Simulation summary

Crystal & System & Theory & Remark & Mean initial-state O 1s binding-energy shift (relative to the same atoms without the defect) [eV] \\
\hline
amorphous InGaZnO$_{4}$ (a-InGaZnO$_{4}$) & 12 O atoms (those within 4 Å of the defect) at an O vacancy holding one H (charge -1; as H on metal; the missing O was bonded to 2 Ga and 1 Zn; nearest metals Ga at 1.9 Å, Zn at 2.5 Å, Ga at 2.9 Å, Ga at 3.1 Å and In at 3.6 Å) & r2SCAN meta-GGA & not checked against measurements; a learned potential made the glass; metals trap two of the electrons, and in HSE06 such forms are almost never as stable as charge +1; includes a lasting rearrangement of the glass; without the cell's charged background, about 0.2 eV higher per unit of positive charge & -0.01 \\